{"compound": "orthorhombic Ag2AuIn5Bi", "space_group": "Ima2, #46", "method": "DFT (r2SCAN)", "V/N [Å³/atom]": 23}
{"compound": "rhombohedral Fe2GaMoO6", "space_group": "R3, #146", "method": "r2SCAN+U", "V/N [Å³/atom]": 11}
{"compound": "double perovskite Ca2InOsO6", "method": "DFT (r2SCAN)", "V/N [Å³/atom]": 12}
{"compound": "orthorhombic VFe2B2", "space_group": "Pmmn, #59", "method": "DFT (r2SCAN)", "V/N [Å³/atom]": 9}